Crystal	Space group	Method	Energy of formation [eV/atom]
BaSr2Ca2O5	C2/m, no. 12	DFT (PBEsol)	-2.81